| Crystal | Space group | System | Functional | Remark | Result |
|---|---|---|---|---|---|
| USbTe | I4/mmm, #139 | - | DFT (PBEsol) | - | ρ_calc 10.19 g/cm³; average nearest-neighbor distance 3.104 Å; lattice parameter a 4.266 Å; cell parameter along the c axis 17.46 Å; ⟨dNN⟩ (Sb site, 8-fold coordination) 3.088 Å |
| NiPt2CoMo4 | Amm2, #38 | - | MACE-MPA-0 (machine-learned potential) | without LO-TO splitting | highest phonon wavenumber at q = 0 (without LO–TO splitting) 181 cm-1 |
| Sn3Ag2Au | P6_3/mmc, #194 | with the lattice vectors of AuCu2Sn3 | hybrid DFT (HSE06) | - | density of electronic states g(E) within roughly 0.4 eV on either side of the Fermi level 0.253 states/eV per atom |
| VMo2Te6 | C2/m, #12 | - | DFT-LDA | - | total magnetic moment per atom 0.16 Bohr magnetons per atom |